Calculated properties

DFT-r2SCAN gives LaPdGa3 (space group Cmcm) a mean Bader atomic volume of lanthanum of 22.4 Å^3, a mean Bader atomic volume of palladium of 21.7 Å^3 and a mean Bader atomic volume of gallium of 18.2 Å^3.
DFT-r2SCAN predicts that Ni2IrGa (space group P4/mmm, No. 123) has a mean Bader atomic volume of nickel of 10.7 Å^3, a mean Bader atomic volume of iridium of 17.2 Å^3 and a mean Bader atomic volume of gallium of 10.3 Å^3.
DFT-r2SCAN gives Ta2Rh5Ga (space group Pbam, No. 55) a mean Bader atomic volume of tantalum of 12.4 Å^3, a mean Bader atomic volume of rhodium of 16.0 Å^3 and a mean Bader atomic volume of gallium of 11.4 Å^3.
DFT-r2SCAN gives YH3 (space group Fm-3m) a mean Bader atomic volume of yttrium of 13.3 Å^3 and a mean Bader atomic volume of hydrogen of 7.0 Å^3.
DFT-r2SCAN gives Ra2AcSbO6 (space group R-3, No. 148) a mean Bader atomic volume of radium of 27.3 Å^3, a mean Bader atomic volume of actinium of 20.2 Å^3, a mean Bader atomic volume of antimony of 9.0 Å^3 and a mean Bader atomic volume of oxygen of 14.9 Å^3.
DFT-r2SCAN predicts that Mg2Ag6Zn (space group P4_2/mnm, No. 136) has a mean Bader atomic volume of magnesium of 6.0 Å^3, a mean Bader atomic volume of silver of 20.9 Å^3 and a mean Bader atomic volume of zinc of 15.9 Å^3.
DFT-r2SCAN gives La5YAg6 (space group Cmmm) a mean Bader atomic volume of lanthanum of 24.8 Å^3, a mean Bader atomic volume of yttrium of 18.0 Å^3 and a mean Bader atomic volume of silver of 30.5 Å^3.
DFT-r2SCAN predicts that LaMgCuIn (space group F-43m, No. 216) has a mean Bader atomic volume of lanthanum of 23.5 Å^3, a mean Bader atomic volume of magnesium of 8.2 Å^3, a mean Bader atomic volume of copper of 26.3 Å^3 and a mean Bader atomic volume of indium of 36.1 Å^3.
DFT-r2SCAN predicts that Nb4Ge2CN (space group P-3m1, No. 164) has a mean Bader atomic volume of niobium of 13.0 Å^3, a mean Bader atomic volume of germanium of 19.9 Å^3, a mean Bader atomic volume of carbon of 11.7 Å^3 and a mean Bader atomic volume of nitrogen of 10.4 Å^3.
r²SCAN+rVV10 predicts that AcI2Cl (space group Cmcm, No. 63) has a mean Bader atomic volume of actinium of 25.3 Å^3, a mean Bader atomic volume of iodine of 47.4 Å^3 and a mean Bader atomic volume of chlorine of 34.5 Å^3.
DFT-r2SCAN gives V3InC (space group Cmcm) a mean Bader atomic volume of vanadium of 11.3 Å^3, a mean Bader atomic volume of indium of 23.1 Å^3 and a mean Bader atomic volume of carbon of 11.4 Å^3.
DFT-r2SCAN gives Zr5Mn4Ga (space group Pmmm, No. 47) a mean Bader atomic volume of zirconium of 17.7 Å^3, a mean Bader atomic volume of manganese of 19.4 Å^3 and a mean Bader atomic volume of gallium of 22.0 Å^3.
DFT-r2SCAN predicts that Sc3Ag2Zn (space group P-3m1, No. 164) has a mean Bader atomic volume of scandium of 12.2 Å^3, a mean Bader atomic volume of silver of 27.9 Å^3 and a mean Bader atomic volume of zinc of 24.6 Å^3.
r²SCAN+rVV10 predicts that C21H15F2NO (space group P2_1, No. 4) has a mean Bader atomic volume of carbon of 10.1 Å^3, a mean Bader atomic volume of hydrogen of 6.5 Å^3, a mean Bader atomic volume of oxygen of 14.3 Å^3, a mean Bader atomic volume of nitrogen of 15.9 Å^3 and a mean Bader atomic volume of fluorine of 14.8 Å^3.
DFT-r2SCAN predicts that TiNb4Tc5 (space group P4/mmm) has a mean Bader atomic volume of titanium of 9.7 Å^3, a mean Bader atomic volume of niobium of 13.5 Å^3 and a mean Bader atomic volume of technetium of 18.8 Å^3.
DFT-r2SCAN gives CaAu7 (space group Fm-3m, No. 225) a mean Bader atomic volume of calcium of 11.3 Å^3 and a mean Bader atomic volume of gold of 19.4 Å^3.
DFT-r2SCAN gives La5InGa4 (space group P4/mmm) a mean Bader atomic volume of lanthanum of 25.1 Å^3, a mean Bader atomic volume of indium of 34.4 Å^3 and a mean Bader atomic volume of gallium of 29.1 Å^3.
DFT-r2SCAN predicts that La4NiPt3 (space group Pmm2, No. 25) has a mean Bader atomic volume of lanthanum of 22.4 Å^3, a mean Bader atomic volume of nickel of 22.5 Å^3 and a mean Bader atomic volume of platinum of 28.7 Å^3.
DFT-r2SCAN predicts that PbTeO4 (space group C2/c) has a mean Bader atomic volume of lead of 20.5 Å^3, a mean Bader atomic volume of tellurium of 8.7 Å^3 and a mean Bader atomic volume of oxygen of 12.9 Å^3.
r²SCAN+rVV10 gives C6H12MnN8O2 (space group C2/c, No. 15) a mean Bader atomic volume of manganese of 9.8 Å^3, a mean Bader atomic volume of carbon of 9.0 Å^3, a mean Bader atomic volume of oxygen of 17.3 Å^3, a mean Bader atomic volume of nitrogen of 14.2 Å^3 and a mean Bader atomic volume of hydrogen of 5.2 Å^3.
r²SCAN+rVV10 predicts that Y3CTe2 (space group Immm, No. 71) has a mean Bader atomic volume of yttrium of 16.1 Å^3, a mean Bader atomic volume of carbon of 24.4 Å^3 and a mean Bader atomic volume of tellurium of 37.5 Å^3.
DFT-r2SCAN gives ScMgSn3 (space group Pbcm, No. 57) a mean Bader atomic volume of scandium of 13.1 Å^3, a mean Bader atomic volume of magnesium of 7.3 Å^3 and a mean Bader atomic volume of tin of 32.6 Å^3.
DFT-r2SCAN gives ScZr3 (space group P6_3/mmc, No. 194) a mean Bader atomic volume of scandium of 13.6 Å^3 and a mean Bader atomic volume of zirconium of 26.8 Å^3.
DFT-r2SCAN gives CaNiGa2 (space group Cmcm, No. 63) a mean Bader atomic volume of calcium of 13.9 Å^3, a mean Bader atomic volume of nickel of 16.9 Å^3 and a mean Bader atomic volume of gallium of 20.5 Å^3.
r²SCAN+rVV10 predicts that BaSbS2F (space group P-1) has a mean Bader atomic volume of barium of 24.0 Å^3, a mean Bader atomic volume of antimony of 26.2 Å^3, a mean Bader atomic volume of sulfur of 30.4 Å^3 and a mean Bader atomic volume of fluorine of 14.2 Å^3.
DFT-r2SCAN gives Nb2CrIr9 (space group P4/mmm, No. 123) a mean Bader atomic volume of niobium of 10.9 Å^3, a mean Bader atomic volume of chromium of 9.0 Å^3 and a mean Bader atomic volume of iridium of 15.9 Å^3.
DFT-r2SCAN gives Sc8Ge3SiTe4 (space group R-3m) a mean Bader atomic volume of scandium of 11.9 Å^3, a mean Bader atomic volume of germanium of 32.2 Å^3, a mean Bader atomic volume of silicon of 32.1 Å^3 and a mean Bader atomic volume of tellurium of 37.2 Å^3.
DFT-r2SCAN predicts that Co2ZrSi (space group Cmcm, No. 63) has a mean Bader atomic volume of cobalt of 14.2 Å^3, a mean Bader atomic volume of zirconium of 13.2 Å^3 and a mean Bader atomic volume of silicon of 13.7 Å^3.
DFT-r2SCAN predicts that Zr4IrGa (space group I422, No. 97) has a mean Bader atomic volume of zirconium of 18.5 Å^3, a mean Bader atomic volume of iridium of 26.1 Å^3 and a mean Bader atomic volume of gallium of 20.3 Å^3.
r²SCAN+U predicts that Ba2NpO5 (space group C2/c) has a mean Bader atomic volume of barium of 25.0 Å^3, a mean Bader atomic volume of neptunium of 14.4 Å^3 and a mean Bader atomic volume of oxygen of 16.0 Å^3.
DFT-r2SCAN predicts that Mg3Au4Al4 (space group Immm, No. 71) has a mean Bader atomic volume of magnesium of 6.7 Å^3, a mean Bader atomic volume of gold of 37.3 Å^3 and a mean Bader atomic volume of aluminum of 8.4 Å^3.
DFT-r2SCAN predicts that Ti6In2S (space group P-62m, No. 189) has a mean Bader atomic volume of titanium of 13.8 Å^3, a mean Bader atomic volume of indium of 27.1 Å^3 and a mean Bader atomic volume of sulfur of 19.1 Å^3.